DFT results

rev-vdW-DF2 run on HCOOH adsorbed on Mo(321) precovered with 2.7 CH2CHCH2 per nm², 1.11 nm² cell finished: shortest bond from adsorbate O to surface Mo = 2.19 Å, shortest bond from adsorbate C to surface Mo = 2.42 Å, longest O-C bond length within the adsorbate = 1.45 Å, C-H bond length within the adsorbate = 1.11 Å, O-H bond length within the adsorbate = 1.00 Å